{"formula": "monoclinic O2Zr", "case": "lanthanum at the zirconium position (La(Zr)), charge +2, spin 3/2, about C1 symmetry, nucleus: O with 3 Zr at 2.09 to 2.27 Å and 1 O at 2.31 Å, 5.33 Å from the atom with the most spin", "xc": "PBEsol on HSE06 geometries", "remark": "a lower, rearranged state exists", "isotropic ¹⁷O hyperfine coupling a [MHz]": -10.5, "axial ¹⁷O hyperfine coupling b (A∥ = a + 2b) [MHz]": -18.9, "quadrupole coupling eQVzz/h of ¹⁷O [MHz]": -5.79, "net spin on the atom (in its Voronoi cell) [electrons]": 0.377}
{"formula": "alpha-GeSe", "sg": "Pnma", "case": "interstitial Ni, in the growth that favours it most, with chemical potentials relative to the elements of -0.59 eV for Ni", "xc": "r²SCAN+rVV10 with HSE06 band edges", "remark": "a lower state may be missing; not checked against measurements", "formation energy with Fermi level at valence band top (charge +2) [eV]": 0.72, "formation energy with Fermi level at valence band top (charge +1) [eV]": 0.88, "formation energy with Fermi level at valence band top (charge 0) [eV]": 1.32, "formation energy with Fermi level in mid gap [eV]": 1.32}
{"formula": "decomposition of *CCHCO to *CHC and *CO on CH3C-modified Ir(111) (CH3C coverage 4.8 nm⁻²)", "case": "supercell area of 1.03 nm²", "xc": "rev-vdW-DF2", "remark": "this method missed its lab check on clean surfaces' barriers", "activation barrier from the adsorbed reactant [eV]": 0.92, "reverse activation barrier from the separately adsorbed products [eV]": 0.93, "energy of the transition state less that on the clean surface, both relative to the gas [eV]": 0.47}
{"formula": "AlMo3", "sg": "Pm-3n, No. 223", "case": "V_Al–F complex", "xc": "r²SCAN+rVV10 on rescaled r²SCAN geometries", "remark": "not checked against measurements", "log10 of the vacancies per host atom needed to trap half of the F (100 °C)": -37.0, "log10 of the vacancies per host atom needed to trap half of the F (400 °C)": -20.9, "log10 of the vacancies per host atom needed to trap half of the F (800 °C)": -13.5}
{"formula": "4-atom Ag cluster on the bare, p(2×2)-reconstructed Si(100) surface with buckled dimers", "case": "lowest-energy 2D structure, lying flat", "xc": "r²SCAN+rVV10", "shortest Ag-Ag distance within the cluster [Å]": 2.81, "shortest distance to a surface Si atom [Å]": 2.49, "net Bader charge on the cluster [e]": -0.04, "net Hirshfeld spin moment on the cluster [μB]": 0.0, "adhesion energy against the free cluster frozen in this shape (positive if bound) [eV]": 7.90}
{"formula": "NZr", "sg": "Fm-3m, No. 225", "case": "freestanding (110) thin film (t = 0.49 nm), 3 monolayers", "xc": "RPBE on rescaled r²SCAN geometries", "largest atomic magnetic moment [μB]": 0.20, "lowest atomic magnetic moment (negative if opposed to the largest) [μB]": -0.02, "net sum of the atomic magnetic moments (per 6-atom cell) [μB]": 0.35}
{"formula": "amorphous 3:1:2 indium-gallium-zinc oxide", "case": "Ga atom (bonded to 4 O at 1.82 to 1.88 Å), undefected host, quenched structure no. 5", "xc": "HSE06 on r²SCAN geometries", "remark": "such values missed their lab check; a learned potential made the glass", "quadrupole coupling C_Q of ⁷¹Ga [MHz]": 23.7}
{"formula": "N on O's site with added H near the interface of amorphous SiO2 on amorphous InGaZnO4 (model 2)", "case": "1.5 Å into the amorphous InGaZnO4 from interface 1", "xc": "r2SCAN", "remark": "one site in one model; shallow levels aren't counted; the passivant doesn't stay bonded at the defect; a nearby site is lower; a lower state of another sort isn't counted; includes a wider rearrangement of the stack; its depth differs with its charge", "stable charge with the Fermi level at the VBM of amorphous InGaZnO4 [e]": 4, "stable charge with the Fermi level at the CBM of amorphous InGaZnO4 [e]": 0.00}